{"compound": "TlMoF4", "space_group": "C2/c, monoclinic", "method": "r²SCAN+U", "n(F 2p) per atom summed over filled states": 5.6, "DOS-weighted average of E − E_VBM over occupied F 2p states [eV]": -4.42}
{"compound": "Sc4Pd2CuGa", "space_group": "R-3m", "method": "r²SCAN", "n(Sc 3d) per atom summed over filled states": 1.8, "occupied Sc 3d band center relative to the Fermi level [eV]": -2.17, "n(Pd 4d) per atom summed over filled states": 9.3, "occupied Pd 4d band center relative to the Fermi level [eV]": -3.69, "n(Cu 3d) per atom summed over filled states": 9.7, "occupied Cu 3d band center relative to the Fermi level [eV]": -3.36}
{"compound": "Sillén X1 phase BaBiO2Br", "method": "r²SCAN", "n(O 2p) per atom summed over filled states": 5.1, "DOS-weighted average of E − E_VBM over occupied O 2p states [eV]": -1.91, "n(Br 4p) per atom summed over filled states": 5.7, "DOS-weighted average of E − E_VBM over occupied Br 4p states [eV]": -1.81}
{"compound": "CoW2Cl10", "space_group": "Cc", "method": "r²SCAN+U+rVV10", "n(Co 3d) per atom summed over filled states": 7.2, "DOS-weighted average of E − E_VBM over occupied Co 3d states [eV]": -3.59, "n(W 5d) per atom summed over filled states": 4.3, "n(Cl 3p) per atom summed over filled states": 5.4, "DOS-weighted average of E − E_VBM over occupied Cl 3p states [eV]": -3.21}
{"compound": "C2H4CdCl2N4", "space_group": "P21/c", "method": "r²SCAN+rVV10", "n(H 1s) per atom summed over filled states": 0.5, "DOS-weighted average of E − E_VBM over occupied H 1s states [eV]": -7.48, "n(Cl 3p) per atom summed over filled states": 5.7, "DOS-weighted average of E − E_VBM over occupied Cl 3p states [eV]": -1.33}
{"compound": "FeInO3", "space_group": "Pnma, orthorhombic", "method": "r²SCAN+U", "n(Fe 3d) per atom summed over filled states": 5.6, "DOS-weighted average of E − E_VBM over occupied Fe 3d states [eV]": -5.68, "n(In 5s) per atom summed over filled states": 0.6, "DOS-weighted average of E − E_VBM over occupied In 5s states [eV]": -5.25, "n(In 5p) per atom summed over filled states": 0.7, "DOS-weighted average of E − E_VBM over occupied In 5p states [eV]": -3.65}
{"compound": "KHf2N3", "space_group": "Cmcm, orthorhombic", "method": "r²SCAN", "n(K 3p) per atom summed over filled states": 6.0, "DOS-weighted average of E − E_VBM over occupied K 3p states [eV]": -13.36, "n(Hf 5d) per atom summed over filled states": 2.1, "DOS-weighted average of E − E_VBM over occupied Hf 5d states [eV]": -2.53, "n(N 2p) per atom summed over filled states": 4.2, "DOS-weighted average of E − E_VBM over occupied N 2p states [eV]": -1.98}
{"compound": "La3Ru3Zn", "space_group": "P21/m, monoclinic", "method": "r²SCAN", "n(Zn 3d) per atom summed over filled states": 9.9, "occupied Zn 3d band center relative to the Fermi level [eV]": -7.10}
{"compound": "La3Pt3Bi4", "space_group": "I-43d, cubic", "method": "r²SCAN+rVV10", "n(La 5d) per atom summed over filled states": 2.2, "occupied La 5d band center relative to the Fermi level [eV]": -2.29, "n(La 4f) per atom summed over filled states": 0.2, "occupied La 4f band center relative to the Fermi level [eV]": -1.79, "n(Pt 5d) per atom summed over filled states": 9.0, "occupied Pt 5d band center relative to the Fermi level [eV]": -3.09}
{"compound": "LiScS2", "space_group": "R-3m", "method": "r²SCAN", "n(Sc 3d) per atom summed over filled states": 1.6, "n(S 3p) per atom summed over filled states": 5.0, "DOS-weighted average of E − E_VBM over occupied S 3p states [eV]": -2.12}
{"compound": "K2Hf(PO4)2", "space_group": "P-3, trigonal", "method": "r²SCAN", "n(K 3p) per atom summed over filled states": 6.0, "DOS-weighted average of E − E_VBM over occupied K 3p states [eV]": -11.14, "n(Hf 5d) per atom summed over filled states": 1.7, "DOS-weighted average of E − E_VBM over occupied Hf 5d states [eV]": -3.86, "n(P 3p) per atom summed over filled states": 1.0, "DOS-weighted average of E − E_VBM over occupied P 3p states [eV]": -4.67}
{"compound": "Nb2Cr", "space_group": "I4/mmm", "method": "r²SCAN", "n(Nb 4d) per atom summed over filled states": 4.2, "occupied Nb 4d band center relative to the Fermi level [eV]": -1.98, "n(Cr 3d) per atom summed over filled states": 5.2, "occupied Cr 3d band center relative to the Fermi level [eV]": -1.47}
{"compound": "MnIr2Ga8", "space_group": "C2/m, monoclinic", "method": "r²SCAN", "n(Ga 4p) per atom summed over filled states": 2.0, "occupied Ga 4p band center relative to the Fermi level [eV]": -3.95}
{"compound": "CaPtAu2", "space_group": "P4/mmm, tetragonal", "method": "r²SCAN", "n(Pt 5d) per atom summed over filled states": 9.3, "occupied Pt 5d band center relative to the Fermi level [eV]": -2.85, "n(Au 5d) per atom summed over filled states": 9.7, "occupied Au 5d band center relative to the Fermi level [eV]": -4.84}
{"compound": "KNaSO4", "space_group": "P3m1", "method": "r²SCAN", "n(K 3p) per atom summed over filled states": 6.0, "DOS-weighted average of E − E_VBM over occupied K 3p states [eV]": -10.90, "n(S 3p) per atom summed over filled states": 1.2, "DOS-weighted average of E − E_VBM over occupied S 3p states [eV]": -5.78, "n(O 2p) per atom summed over filled states": 5.0, "DOS-weighted average of E − E_VBM over occupied O 2p states [eV]": -2.48}
{"compound": "ScNiPtZn", "space_group": "F-43m, cubic", "method": "r²SCAN", "n(Zn 3d) per atom summed over filled states": 10, "occupied Zn 3d band center relative to the Fermi level [eV]": -7.31}
{"compound": "Tl2LaBiSe4", "space_group": "P2/m, monoclinic", "method": "r²SCAN+rVV10", "n(Bi 6s) per atom summed over filled states": 2.0, "DOS-weighted average of E − E_VBM over occupied Bi 6s states [eV]": -10.59, "n(Bi 6p) per atom summed over filled states": 2.2, "n(Se 4p) per atom summed over filled states": 4.6, "DOS-weighted average of E − E_VBM over occupied Se 4p states [eV]": -2.27}
{"compound": "Mg4Rh3Pd", "space_group": "I4/mmm", "method": "r²SCAN", "n(Rh 4d) per atom summed over filled states": 8.9, "occupied Rh 4d band center relative to the Fermi level [eV]": -1.73, "n(Pd 4d) per atom summed over filled states": 9.6, "occupied Pd 4d band center relative to the Fermi level [eV]": -3.00}
{"compound": "NaCeSn2Br8", "space_group": "P2/m, monoclinic", "method": "r²SCAN+U", "n(Br 4p) per atom summed over filled states": 5.4, "DOS-weighted average of E − E_VBM over occupied Br 4p states [eV]": -2.26}
{"compound": "C10H14", "space_group": "P21/c", "method": "r²SCAN+rVV10", "n(C 2p) per atom summed over filled states": 3.2, "DOS-weighted average of E − E_VBM over occupied C 2p states [eV]": -4.75, "n(H 1s) per atom summed over filled states": 0.7, "DOS-weighted average of E − E_VBM over occupied H 1s states [eV]": -5.03}
{"compound": "TaCr2Si6", "space_group": "C222, orthorhombic", "method": "r²SCAN", "n(Ta 5d) per atom summed over filled states": 4.7, "occupied Ta 5d band center relative to the Fermi level [eV]": -3.41, "n(Cr 3d) per atom summed over filled states": 5.5, "occupied Cr 3d band center relative to the Fermi level [eV]": -2.35, "n(Si 3p) per atom summed over filled states": 2.7, "occupied Si 3p band center relative to the Fermi level [eV]": -5.20}
{"compound": "La4GeP2S", "space_group": "P2/m", "method": "r²SCAN+rVV10", "n(La 5d) per atom summed over filled states": 2.0, "n(La 4f) per atom summed over filled states": 0.2, "occupied La 4f band center relative to the Fermi level [eV]": -1.62, "n(Ge 4s) per atom summed over filled states": 1.4, "occupied Ge 4s band center relative to the Fermi level [eV]": -7.18, "n(Ge 4p) per atom summed over filled states": 3.1}
{"compound": "Ba3ZnIrO6", "space_group": "C2/c", "method": "r²SCAN", "n(Ba 5p) per atom summed over filled states": 5.8, "DOS-weighted average of E − E_VBM over occupied Ba 5p states [eV]": -12.39, "n(Zn 3d) per atom summed over filled states": 9.9, "DOS-weighted average of E − E_VBM over occupied Zn 3d states [eV]": -6.36, "n(Ir 5d) per atom summed over filled states": 6.7, "DOS-weighted average of E − E_VBM over occupied Ir 5d states [eV]": -3.57}
{"compound": "kappa-Hf9Mo4P", "method": "r²SCAN", "n(Hf 5d) per atom summed over filled states": 3.0, "occupied Hf 5d band center relative to the Fermi level [eV]": -1.88, "n(Mo 4d) per atom summed over filled states": 5.3, "occupied Mo 4d band center relative to the Fermi level [eV]": -2.21, "n(P 3p) per atom summed over filled states": 3.8, "occupied P 3p band center relative to the Fermi level [eV]": -4.49}